Simulation summary

Crystal	Symmetry	Case	Functional	Remark	Isotropic component of the ⁹¹Zr hyperfine tensor [MHz]
monoclinic ZrO2	P21/c, monoclinic	La substitutional on Zr adjacent to an Y substitutional on Zr, charge -1, spin 1/2, about C1 symmetry, nucleus: Zr with 7 O at 2.05 to 2.25 Å, 3.07 Å from the atom with the most spin	DD-PBE0 on HSE06 geometries	this charge is never the stable one; the isotropic part is numerically unsure by about 3 MHz; the isotropic part lacks core polarization	3.90
ordered Hf0.5Zr0.5O2	Pc, monoclinic	Si substitutional on Hf adjacent to a Si substitutional on Hf, polar orthorhombic phase, Hf and Zr in alternate (001) planes, charge +1, spin 1/2, about C1 symmetry, nucleus: Zr with 7 O at 2.04 to 2.33 Å, 2.33 Å from the atom with the most spin	r2SCAN on HSE06 geometries	a lower, rearranged state exists; the isotropic part is numerically unsure by about 3 MHz; the isotropic part lacks core polarization; in a test radical the isotropic part was over 25% off the all-electron value	6.50
ZrSiO4	I41/amd	F on O's site next to a vacancy of Si, charge 0, spin 1/2, about Cs symmetry, nucleus: Zr with 8 O at 2.14 to 2.20 Å, 2.16 Å from the atom with the most spin	DD-PBE0 on HSE06 geometries	the isotropic part is numerically unsure by about 3 MHz; the isotropic part lacks core polarization	3.94